Calculated properties

monoclinic HfO<sub>2</sub>, technetium-on-hafnium substitution, total spin moment of 1 μB in the -2 charge state and 0 μB in the -3 charge state | DFT-r2SCAN (remark: one charge is never the lowest (negative U); a lower electronic state was found; the carrier changes its orbital on the way; one vibration describes it poorly; the host also self-traps holes; such barriers missed their lab check, and real ones can be far lower) | Marcus barrier for valence-band hole capture by the -3 charge state: 1.98 eV
wurtzite GaN (space group P63mc), interstitial Ti, net spin 0 μB at charge +4 and 1 μB at charge +3 | DFT-HSE06 (remark: an unsure charge correction; such barriers missed their lab check, and real ones can be far lower) | electron capture barrier from Marcus theory (initial charge state +4): 1.14 eV | classical barrier for hole capture at charge state +3 (configuration-coordinate diagram): 0.00 eV | Marcus barrier for valence-band hole capture by the +3 charge state: 0.00 eV
beta-Ga<sub>2</sub>O<sub>3</sub> (space group C2/m), tellurium-on-oxygen substitution, O site with 3 Ga ligands, mean bond length 1.91 Å, net spin moment 0 μB when the charge is +4 and 1 μB when it is +3 | HISS (remark: the same atoms are lower as another defect; a lower electronic state was found; one charge is never the lowest (negative U); one vibration describes it poorly; an unsure charge correction; the host also self-traps holes; from an extrapolated curve; such barriers missed their lab check, and real ones can be far lower) | Marcus barrier for valence-band hole capture by the +3 charge state: 0.02 eV
4H-SiC, titanium interstitial, total spin moment of 3 μB in the +1 charge state and 2 μB in the 0 charge state | HISS (remark: the spin is unsure; such barriers missed their lab check, and real ones can be far lower) | electron capture barrier from Marcus theory (initial charge state +1): 0.00 eV
diamond cubic Si, complex formed by a substitutional gallium impurity and the carbon interstitial, total magnetization (μB): 0 for q = +1, 1 for q = 0, metastable minimum for q = 0 | HISS (remark: it has rearranged away from the named sites; other motions may carry the capture; one vibration describes it poorly; from an extrapolated curve; such barriers missed their lab check, and real ones can be far lower) | Marcus barrier for valence-band hole capture by the 0 charge state: 0.25 eV
zinc-blende InP (space group F-43m), gallium-on-phosphorus substitution, total spin moment of 2 μB in the 0 charge state and 1 μB in the -1 charge state | DFT-HSE06 (remark: the spin is unsure; the carrier changes its orbital on the way; such barriers missed their lab check, and real ones can be far lower) | electron capture barrier from Marcus theory (initial charge state 0): 0.08 eV | Marcus barrier for valence-band hole capture by the -1 charge state: 0.27 eV
Si2N2O (space group Cmc21), Zn on Si's site, net spin 1 μB at charge -1 and 0 μB at charge -2 | DD-r2SCAN (remark: such barriers missed their lab check, and real ones can be far lower) | Marcus barrier for valence-band hole capture by the -2 charge state: 0.70 eV
β-Si<sub>3</sub>N<sub>4</sub>, rhodium-on-silicon substitution, total spin moment of 1 μB in the 0 charge state and 2 μB in the -1 charge state | DFT-HSE06 (remark: such barriers missed their lab check, and real ones can be far lower) | Marcus barrier for valence-band hole capture by the -1 charge state: 0.70 eV
InGaZnO<sub>4</sub> (space group P2/m), phosphorus-on-oxygen substitution, no cation disorder, O site with first shell of 3 In + 1 Zn at mean distance 2.12 Å, net spin moment 1 μB in charge state +6 and 0 μB in charge state +5 | DFT-r2SCAN (remark: it has rearranged away from the named sites; one charge is never the lowest (negative U); an unsure charge correction; one charge would lose its carrier to a band; from an extrapolated curve; such barriers missed their lab check, and real ones can be far lower) | electron capture barrier from Marcus theory (initial charge state +6): 0.65 eV | Marcus barrier for valence-band hole capture by the +5 charge state: 0.58 eV
alpha-quartz SiO<sub>2</sub> (space group P3<sub>2</sub>21), cadmium-on-silicon substitution, total spin moment of 0 μB in the 0 charge state and 1 μB in the -1 charge state | HISS (remark: it has rearranged away from the named sites; a lower electronic state was found; the carrier changes its orbital on the way; one vibration describes it poorly; such barriers missed their lab check, and real ones can be far lower) | electron capture barrier from Marcus theory (initial charge state 0): 0.05 eV | classical barrier for hole capture at charge state -1 (configuration-coordinate diagram): 0.09 eV | Marcus barrier for valence-band hole capture by the -1 charge state: 0.07 eV
corundum (Al<sub>2</sub>O<sub>3</sub>), hafnium-on-aluminum substitution, total spin moment of 1 μB in the 0 charge state and 0 μB in the -1 charge state | DFT-HSE06 (remark: one vibration describes it poorly; from an extrapolated curve; such barriers missed their lab check, and real ones can be far lower) | electron capture barrier from Marcus theory (initial charge state 0): 0.27 eV
bixbyite In<sub>2</sub>O<sub>3</sub> (space group Ia-3), sulfur-on-oxygen substitution, total spin moment of 0 μB in the +6 charge state and 1 μB in the +5 charge state | HISS (remark: it has rearranged away from the named sites; the same atoms are lower as another defect; one charge is never the lowest (negative U); an unsure charge correction; one vibration describes it poorly; the host also self-traps holes; from an extrapolated curve; such barriers missed their lab check, and real ones can be far lower) | Marcus barrier for valence-band hole capture by the +5 charge state: 0.10 eV
zinc-blende Si<sub>0.5</sub>Ge<sub>0.5</sub>, missing germanium atom, atomically ordered alloy, net magnetization 0 μB/cell (q = 0), 1 μB/cell (q = -1) | DD-r2SCAN (remark: the same atoms are lower as another defect; the spin is unsure; such barriers missed their lab check, and real ones can be far lower) | electron capture barrier from Marcus theory (initial charge state 0): 0.35 eV | Marcus barrier for valence-band hole capture by the -1 charge state: 0.18 eV
wurtzite AlN, carbon interstitial, total spin moment of 0 μB in the +4 charge state and 1 μB in the +3 charge state | HISS (remark: one charge is never the lowest (negative U); the same atoms are lower as another defect; an unsure charge correction; such barriers missed their lab check, and real ones can be far lower) | electron capture barrier from Marcus theory (initial charge state +4): 2.05 eV | classical barrier for hole capture at charge state +3 (configuration-coordinate diagram): 0.00 eV | Marcus barrier for valence-band hole capture by the +3 charge state: 0.01 eV
ordered Hf<sub>0.5</sub>Zr<sub>0.5</sub>O<sub>2</sub> (space group Pc), platinum-on-hafnium substitution, total spin moment of 0 μB in the 0 charge state and 1 μB in the -1 charge state | HISS (remark: such barriers missed their lab check, and real ones can be far lower) | electron capture barrier from Marcus theory (initial charge state 0): 0.20 eV
hafnon (HfSiO<sub>4</sub>), missing silicon atom, total spin moment of 2 μB in the -2 charge state and 1 μB in the -3 charge state | DFT-r2SCAN (remark: one charge is never the lowest (negative U); the spin is unsure; the carrier changes its orbital on the way; such barriers missed their lab check, and real ones can be far lower) | Marcus barrier for valence-band hole capture by the -3 charge state: 0.17 eV